| Crystal | System | Method | Remark | Integrated absorption intensity A gained per cell, as for one IR line of equal height [km/mol] |
|---|---|---|---|---|
| (101)-oriented alpha-cristobalite SiO$_2$ with 4.9 Q3 Si-OH surface sites per nm² | gain peak (mostly the O-H stretch of hydrogen-bonded OH bonded to Si; the higher in wavenumber of 2 such) in the infrared difference spectrum (after less before, reacting groups only, field normal to the surface, 20 cm-1 line width) of the step O-H* + SiMe3(OEt) → O-SiMe2(OEt)* + CH4, lateral cell size 1.6 nm² | r2SCAN+rVV10 | not checked against measurements; the product may have lower forms | 200 |